## a-ZrF4, reaction Zr(C2H5)3* + F* → Zr vacancy + ZrF(C2H5)3(g) at a top Zr atom (originally bonded to 6 F), surface area of 1.39 nm² per cell
r2SCAN+rVV10 results
remark: not checked against measurements; one site of one small amorphous model
energy required for desorption of the etch product: 2.78 eV

## alpha-AlF3 (01-12), 6-fold coordinated site, reaction AlI* + 2 F* → Al vacancy + AlF2I(g) at a top Al atom (originally bonded to 6 F), surface area of 1.92 nm² per cell
RPBE//r2SCAN+rVV10 results
remark: not checked against measurements
energy required for desorption of the etch product: 2.94 eV